DFT results

Crystal & System & Functional & Remark & ΔEel for the reaction [eV] & Reaction Gibbs energy at 200 °C with all gaseous species at partial pressures of 1 bar [eV] & Reaction Gibbs energy at 300 °C with all gaseous species at partial pressures of 1 bar [eV] & Reaction Gibbs energy at 400 °C with all gaseous species at partial pressures of 1 bar [eV] \\
\hline
reaction Ru(C2H5)Cp(CO)2(g) + 19/2 O2(g) → Ru(s) + 7 CO2(g) + 2 CO(g) + 5 H2O(g) & - & RPBE//rev-vdW-DF2 & this method missed its lab check, putting depositions too far uphill & -37.39 & -39.42 & -39.87 & -40.31 \\
the reaction MoO2Cl2(g) + 4 SiHCl3(g) + 3 H2(g) → MoSi2(s) + 2 SiCl3OH(g) + 8 HCl(g) & - & RPBE//rev-vdW-DF2 & this method missed its lab check, putting depositions too far uphill & 2.25 & 1.13 & 0.86 & 0.59 \\
the reaction Mo(N(CH3)2)4(g) + 8 HCOOH(g) → Mo(s) + 16 CO(g) + 20 H2(g) + 2 N2(g) & - & rev-vdW-DF2 & this method missed its lab check, putting depositions too far uphill & 22.45 & -1.13 & -5.02 & -8.94 \\
reaction Ti(N(CH3)2)4(g) + 4 SiH3Cl(g) → TiSi2(s) + 4 CH3NCH2(g) + 2 SiCl2(g) + 8 H2(g) & - & RPBE//rev-vdW-DF2 & this method missed its lab check, putting depositions too far uphill & 6.54 & 0.05 & -1.10 & -2.26 \\
reaction Ni(tmeda)Cl2(g) + 5/4 Si2H6(g) → NiSi2(s) + tmeda(g) + 1/2 SiCl4(g) + 15/4 H2(g) & tmeda: tetramethylethylenediamine & rev-vdW-DF2 & this method missed its lab check, putting depositions too far uphill & -2.51 & -4.35 & -4.68 & -5.02 \\
reaction Al(CH3CH(CH2)CH3)3(g) → 1/4 Al4C3(s) + 9/2 C(s) + 27/4 CH4(g) & - & r²SCAN+rVV10//rev-vdW-DF2 & this method missed its lab check, putting depositions too far uphill & -3.08 & -6.95 & -7.65 & -8.34 \\
the reaction Co(Me-amd)2(g) + 2/3 Si3H8(g) → CoSi2(s) + HMe-amd(g) + CH3NCNCH3(g) + 1/2 C2H4(g) + 8/3 H2(g) & HMe-amd: N,N'-dimethylacetamidine, Me-amd: N,N'-dimethylacetamidinate & r²SCAN+rVV10//rev-vdW-DF2 & this method missed its lab check, putting depositions too far uphill & -1.14 & -3.19 & -3.58 & -3.97 \\
the reaction 2 Ru(chd)(CO)3(g) + 9 SiH2Cl2(g) → Ru2Si3(s) + 2 C6H6(g) + 6 SiHCl3(g) + 6 CO(g) + 8 H2(g) & chd: 1,3-cyclohexadiene & optB88-vdW//rev-vdW-DF2 & this method missed its lab check, putting depositions too far uphill & 1.68 & -5.62 & -6.93 & -8.24 \\
the reaction 1/6 AlH3(N(CH3)3)(g) + IrCl(CO)3(g) → Ir(s) + 1/6 AlCl3(g) + 1/6 N(CH3)3(g) + 3 CO(g) + 1/2 HCl(g) & - & optB88-vdW//rev-vdW-DF2 & this method missed its lab check, putting depositions too far uphill & 1.46 & -0.41 & -0.77 & -1.12 \\
reaction Nb(CH3)3Cl2(g) + 6 SiH3Cl(g) → NbSi2(s) + 3 SiH2Cl2(g) + SiCl2(g) + 9/2 H2(g) + 3 CH4(g) & - & optB88-vdW//rev-vdW-DF2 & this method missed its lab check, putting depositions too far uphill & -3.09 & -5.17 & -5.60 & -6.03 \\
reaction Rh(acac)(CO)2(g) + 1/2 H2(g) → Rh(s) + CH3CCH(g) + CH2CO(g) + 2 CO(g) + H2O(g) & acac: acetylacetonate & RPBE//rev-vdW-DF2 & this method missed its lab check, putting depositions too far uphill & 3.95 & 1.02 & 0.46 & -0.09 \\
reaction Ti(N(CH3)2)3Cp(g) + 4 AlH3(N(CH3)3)(g) → Al3Ti(s) + AlCp(g) + 4 N(CH3)3(g) + 3 HN(CH3)2(g) + 9/2 H2(g) & - & optB88-vdW//rev-vdW-DF2 & this method missed its lab check, putting depositions too far uphill & 2.47 & -2.20 & -3.16 & -4.12 \\
the reaction Cu(acac)2(g) + 2 [AlI3]2(g) + 4 H2(g) → CuAl2(s) + 2 Al(acac)I2(g) + 8 HI(g) & acac: acetylacetonate & r²SCAN+rVV10//rev-vdW-DF2 & this method missed its lab check, putting depositions too far uphill & 3.81 & 1.43 & 0.99 & 0.56 \\
reaction Sc(acac)3(g) + 6 Al(CH3CH(CH2)CH3)3(g) → Al3Sc(s) + 3 Al(CH3CH(CH2)CH3)2(acac)(g) + 6 CH3CH(CH3)CH3(g) + 6 CH3C(CH2)CH3(g) & acac: acetylacetonate & optB88-vdW//rev-vdW-DF2 & this method missed its lab check, putting depositions too far uphill & -1.43 & -7.18 & -8.32 & -9.43 \\
the reaction Ni(EtCp)2(g) + 3 Al(N(CH3)2)3(g) → NiAl3(s) + 2 cyclo[C(CHCH3)CHCHCHCH](g) + 9 CH3NCH2(g) + 11/2 H2(g) & - & RPBE//rev-vdW-DF2 & this method missed its lab check, putting depositions too far uphill & 9.97 & -0.83 & -2.69 & -4.56 \\